DFT results

Compound, Space group, Case, Method, Remark, Result
TiAlAg2, Cmcm, -, hybrid DFT (HSE06), -, volume 16.7 Å³/atom
V2MoZn, P4/nmm, -, DFT (LDA), -, magnetic moment 0.16 μB/atom
InAlB2P4, Pmm2, external pressure of 2.5 GPa, r²SCAN+D3(BJ), -, calculated smallest direct gap 0.625 eV
BaBiO2I, I4mm, -, DFT (r2SCAN), -, hole mass (harmonic mean over directions) 1.815 m_e
TaW2Ti, C2/m, -, EAM (force field), without LO-TO splitting, highest zone-center phonon 285 cm-1
Mg5InZn, P4/mmm, -, DFT (r2SCAN), -, formation energy -0.03 eV/atom
YTiP2, R-3m, -, DFT-PBEsol, -, resistivity at 300 K 27.6 μΩ cm
Ag2B, P63/mmc, -, SCAN, -, density of states within about 0.2 eV of the Fermi level 0.334 states/eV per atom
AlAsO4, F-43m, -, PBEsol+U, -, static dielectric constant 4.2
TeSO4, Ima2, -, DFT (r2SCAN), -, volume 15.1 Å³/atom
CsRbOsO2F4, Cm, (001)-plane biaxial strain: -1.5%, DFT-PBEsol, without LO-TO splitting, highest zone-center phonon 932 cm-1
CdHgBe2Te4, P3m1, -, GW (G₀W₀@r²SCAN), -, calculated band gap 1.48 eV
BaCaPd2O6, Amm2, -, SevenNet-l3i5+D3(BJ) (machine-learned potential), -, bulk modulus 126 GPa
SrSnS3, R-3c, -, revTPSS, -, calculated smallest direct gap 0.534 eV
InSbGeSe4, R3m, -, r²SCAN+rVV10, doubtful, electron effective mass 0.25 m_e
NaAg3HfS4, P-43m, "+1.12% shear, axes [001] and [110]", DFT-PBEsol, -, energy relative to the unstrained cell 0.094 meV/atom; shear stress 0.112 GPa